diamond cubic Si, Sb_Si–N_i center, spin state with total moment 1 μB for defect charge +1 and 0 μB for defect charge 0 | r2SCAN meta-GGA (remark: the carrier changes its orbital on the way; from an extrapolated curve; such barriers missed their lab check, and real ones can be far lower) | classical hole capture barrier at charge 0 from the configuration coordinate diagram: 0.03 eV
monoclinic HfO2, point defect Pd_Hf, μ_tot(q = -1) = 1 μB, μ_tot(q = -2) = 0 μB, q = -2 in a metastable atomic configuration | r2SCAN meta-GGA (remark: a lower electronic state was found; such barriers missed their lab check, and real ones can be far lower) | classical barrier to electron trapping by the defect in charge state -1, from configuration-coordinate curves: 0.19 eV | Marcus barrier for electron capture in charge state -1: 0.16 eV
β-Si3N4, point defect Re_Si, spin state with total moment 1 μB for defect charge -2 and 0 μB for defect charge -3 | r2SCAN meta-GGA (remark: one charge is never the lowest (negative U); such barriers missed their lab check, and real ones can be far lower) | classical barrier to electron trapping by the defect in charge state -2, from configuration-coordinate curves: 0.32 eV | Marcus barrier for electron capture in charge state -2: 0.30 eV | hole capture barrier from Marcus theory (initial charge state -3): 1.68 eV
InGaZnO4 (space group No. 10), N_O–Va_O center, in the cation-ordered cell, at one O site with 2 Ga and 2 Zn nearest neighbours (average bond 2.03 Å) and another O site with 3 In and 1 Zn nearest neighbours (average bond 2.12 Å), spin moment 1 μB for charge +2 and 0 μB for charge +1, with the charge-+1 state metastable | r2SCAN meta-GGA (remark: the pair isn't bound at some charges; such barriers missed their lab check, and real ones can be far lower) | classical barrier to electron trapping by the defect in charge state +2, from configuration-coordinate curves: 0.02 eV | Marcus barrier for electron capture in charge state +2: 0.02 eV | classical hole capture barrier at charge +1 from the configuration coordinate diagram: 0.02 eV | hole capture barrier from Marcus theory (initial charge state +1): 0.02 eV